DFT results

Task: estimate the HSE06 result for CaY2ThTe6 in Pmc2_1.
Answer: calculated minimum vertical gap between the valence and conduction bands 0.81 eV